Calculated properties

Q: What does DFT-PBEsol give for Cu₅Sb in C2/m?
A: The calculated density is 9.260 g cm⁻³, the average nearest-neighbour interatomic distance is 2.568 angstrom, the cell parameter a is 4.520 angstrom, the lattice constant b is 8.207 angstrom, the unit-cell edge length c is 4.432 angstrom and the lattice angle β of the conventional cell is 106.5 degrees.
In experiments on Cu5Sb (horsfordite), the density is 8.81 g/cm³.

Task: estimate the DFT-HSE06 result for KLaIn₂I₅Cl in P1.
Answer: calculated density 3.736 g cm⁻³, average nearest-neighbour interatomic distance 3.140 angstrom, cell parameter a 8.521 angstrom, lattice constant b 8.843 angstrom, unit-cell edge length c 8.581 angstrom and average distance from the La site to its first coordination shell 2.738 angstrom

Q: What does DFT-r2SCAN give for In2Ga5N7 in I-4m2?
A: The calculated density is 6.428 g cm⁻³, the average nearest-neighbour interatomic distance is 1.986 angstrom, the cell parameter a is 3.269 angstrom, the unit-cell edge length c is 32.70 angstrom and the average nearest-neighbor distance at the 4-coordinate N site is 2.011 angstrom.

Task: estimate the r2SCAN+D3(BJ) result for Nb₃SeO₈ in C2/m.
Answer: calculated density 5.178 g cm⁻³, average nearest-neighbour interatomic distance 1.981 angstrom, cell parameter a 8.533 angstrom, lattice constant b 6.694 angstrom, unit-cell edge length c 5.454 angstrom and lattice angle β of the conventional cell 90.46 degrees

Q: What does DFT-r2SCAN give for La₂TaNb₃Ru₆ in I4mm?
A: The calculated density is 10.29 g cm⁻³, the average nearest-neighbour interatomic distance is 2.721 angstrom, the cell parameter a is 4.465 angstrom, the unit-cell edge length c is 21.76 angstrom, the mean nearest-neighbour (NN) distance of niobium for a coordination number of 8 is 2.701 angstrom and the mean nearest-neighbour (NN) distance of tantalum for a coordination number of 8 is 2.699 angstrom.

Q: What does DFT-r2SCAN give for Pt₂CuGa in Fm3̄m?
A: The calculated density is 15.60 g cm⁻³, the average nearest-neighbour interatomic distance is 2.626 angstrom, the cell parameter a is 6.064 angstrom and the average nearest-neighbor distance at the 8-coordinate Ga site is 2.626 angstrom.

Q: What does DFT-r2SCAN give for Hf₃Mn₂In in Cmmm (remark: doubtful: a missing or small moment may come from starting with too little spin, or none)?
A: The calculated density is 11.98 g cm⁻³, the average nearest-neighbour interatomic distance is 2.717 angstrom, the cell parameter a is 4.722 angstrom, the lattice constant b is 13.54 angstrom, the unit-cell edge length c is 3.294 angstrom and the average nearest-neighbor distance at the 12-coordinate Mn site is 2.956 angstrom.

Q: What does DFT-r2SCAN give for Ti4Pt4SnSi3 in I-42m?
A: The calculated density is 9.264 g cm⁻³, the average nearest-neighbour interatomic distance is 2.533 angstrom, the cell parameter a is 5.949 angstrom, the unit-cell edge length c is 11.90 angstrom and the average nearest-neighbor distance at the 4-coordinate Sn site is 2.672 angstrom.